Formula, Symmetry, System, Method, Remark, Result, experiment
Na2TaNbO6, R3, -, PBE, -, m_e* 0.63 m_e, -
trigonal Hf2ZrC2N, P3m1, under +2.4% of biaxial strain in the (0001) plane, WC, -, DOS within ~0.4 eV of E_F 0.185 states/eV per atom, -
tetragonal Ca4BiAs (calcium bismuth arsenide), I4mm, "P on the As site, 1 in 5", PBEsol, -, unit-cell parameter a 4.644 angstrom; cell parameter along the c axis 16.27 angstrom; average distance from the impurity site to the 9 nearest atoms 3.170 angstrom; volume change per atom -0.559 %, -
monoclinic GeSiO4, P21, "neutral vacant Ge site, 24-atom cell, from the pure elements", PBEsol, -, formation enthalpy 11.77 eV, -
delta-WN, P-6m2, "(11-20) surface, 10.0 Å film", r²SCAN, -, DOS(E_F) 0.299 states/eV per atom, -
orthorhombic FeNiSi (iron nickel silicide), Cmcm, -, r²SCAN, not the ground state, DOS within ~0.4 eV of E_F 0.569 states/eV per atom; spin polarisation in the vicinity of the Fermi level -38.36 %; maximum site-projected spin moment 2.124 μ_B, -
trigonal LiCuCl2 (lithium copper chloride), P3m1, -, PBE, doubtful, hole effective mass m_h* harmonically averaged over directions 1.623 m_e, -
monoclinic ZnPS3, C2/m, "free-standing 2D crystal, 2 layers", PBE+D3(BJ), -, cleaving energy 0.33 J m⁻², -
YbBiSb, Amm2, "(010) surface, 6.9 Å film", PBE, doubtful, DOS within ~0.2 eV of E_F 1.251 states/eV per atom, -
diamond cubic Si, Fd-3m, "(001) surface, 9.5 Å film, hydrogen-capped", r²SCAN, -, conduction band minimum below the vacuum level 3.73 eV, -
tetragonal ZnCr2S4 (zinc chromium sulfide), I41/amd, "Sb on the S site, 1 in 16", HSE06, -, total spin magnetic moment of the cell 23 μ_B; maximum site-projected spin moment 2.872 μ_B, -
RhCoNiAl3, Immm, "neutral Co vacancy (site 1 of 2), 24-atom cell", PBEsol, -, average outward displacement of the defect's nearest neighbors -0.069 angstrom; greatest distance moved by any host atom 0.090 angstrom, -
elpasolite Rb2NaFeF6, -, "Ba on the Rb site, 1 in 8", r²SCAN, -, total spin magnetic moment of the cell 19 μ_B; maximum site-projected spin moment 4.145 μ_B, -
white tin (Sn), -, "(110) surface, 8.4 Å film", WC, doubtful: it includes the strain energy of another functional's geometry, γ_surf 0.68 J m⁻², "Sn (I41/amd): mean surface energy 0.685 J/m² (solid-vapour, at the melting point)"
tetragonal Sr2HfZrO6 (strontium hafnium zirconium oxide), I4/m, "(100) surface, 11.5 Å film", PBEsol, -, mean nearest-neighbor separation 2.114 angstrom; distance between the top and bottom atomic planes of the slab 10.50 angstrom; shortest nearest-neighbor distance 1.924 angstrom, -
AlPO4, I-4, -, HSE06@PBE, -, calculated largest spacing between adjacent energy levels near the Fermi level 7.559 eV; calculated energy separation between the highest filled and lowest empty states 7.559 eV, AlPO4 (phase not stated): optical gap 8.1 eV
AlIn3As2Sb2, Fmm2, -, PET-OMAD-S+D3(BJ) (machine-learned potential), -, "G_Hill 22.94 GPa; Young's modulus (Voigt–Reuss–Hill average) 60.23 GPa; Γ-point frequency of the computational cell's topmost phonon branch 327.8 1/cm; energy of mixing ΔE_mix (reference states: In2AsSb and Al2AsSb, both in space group P-4m2) 0.906 meV per atom", -
L10 NiCu, P4/mmm, -, r2SCAN+SOC, "doubtful: the average over energy may be far from the value at the Fermi level itself, and can even change the other way", DOS within ~0.4 eV of E_F 1.013 states/eV per atom, -
WMo3Se8, P-6m2, "neutral Se vacancy (site 3 of 4), 36-atom cell", PBE+D3(BJ), -, average outward displacement of the defect's nearest neighbors -0.021 angstrom; greatest distance moved by any host atom 0.052 angstrom, -
α-SnS, Pnma, "(010) surface, 10.1 Å film", revTPSS, -, ionisation energy 5.14 eV, "SnS (Pnma): ionisation energy 4.71 eV (single crystal, 300 K, XPS)"
orthorhombic PtPdSi2 (platinum palladium silicide), Pmn21, -, MACE-MPA-0 (machine-learned potential), -, volume per atom 15.0 Å³/atom, -
SiSSe, P3m1, "sheet, 2 layers", r2SCAN+rVV10, -, cleaving energy 0.30 J m⁻², -
orthorhombic BaBiO2Cl, Cmcm, "(100) surface, 5.8 Å film", PBE, -, ionisation energy 6.20 eV, -
NaLiTaNbO6, R3, "Zn substituting for Na, 1 in 4", PBE, -, unit-cell parameter a 5.352 angstrom; cell parameter along the c axis 13.89 angstrom; average distance from the impurity site to the 6 nearest atoms 2.256 angstrom; volume change per atom -1.733 %, -
trigonal Ti3CN2, P-3m1, -, PBE, -, unit-cell parameter a 3.025 angstrom; cell parameter along the c axis 7.412 angstrom; volumetric mass density 5.192 g/cm3; mean nearest-neighbor separation 2.128 angstrom; shortest nearest-neighbor distance 2.123 angstrom, -
ZrSe3, -, "P substituting for Se (4-fold site) in a sheet, 1 in 24", r2SCAN+rVV10, -, E_vac − E_F 5.65 eV, -
tetragonal NaLaO2 (sodium lanthanum oxide), I41/amd, "(001) surface, 8.5 Å film", PBE, doubtful: the cell isn't fully relaxed, calculated VBM–CBM gap 2.26 eV, -
cubic intermetallic MnFe, Pm-3m, "(110) surface, 5.9 Å film", rSCAN, doubtful, E_vac − E_F 4.85 eV, -
tetragonal Ga2AsBi, P-4m2, "neutral antisite As on the Bi sublattice, 32-atom cell, from the pure elements", PBE, -, formation enthalpy -0.72 eV, -
orthorhombic CoNiF4 (cobalt nickel fluoride), Cmmm, "neutral vacant F site (next to 1 Co and 2 Ni), 24-atom cell", PBE, -, average outward displacement of the defect's nearest neighbors -0.021 angstrom; greatest distance moved by any host atom 0.087 angstrom, -
intermetallic AuGa, -, "(001) slab, about 9 Å thick", r²SCAN, -, E_vac − E_F 4.30 eV, -
tetragonal intermetallic Mg2Ag, I4/mmm, "(001) surface, 15.1 Å film", PBEsol, -, calculated VBM–CBM gap 0.00 eV, -